Within HSE06 ΔSCF on r2SCAN geometries, an O atom (of a hydroxyl; neighbours Ga at 1.86 Å (which has 5 O), In at 2.14 Å (5 O); H at 0.982 Å; 0.98 Å from the defect) at interstitial H (charge -1; as a hydroxyl; nearest metals Ga at 2.3 Å, In at 2.8 Å, In at 2.9 Å, In at 3.2 Å and In at 3.3 Å) in amorphous InGaZnO4 (remark: a learned potential made the glass; it may ionize in a larger cell; metals trap two of the electrons, and in HSE06 such forms are almost never as stable as charge +1; without the cell's charged background, about 0.2 eV higher per unit of positive charge) is found to have a ΔBE(O 1s) relative to the O mean in the defect-free film of 1.32 eV.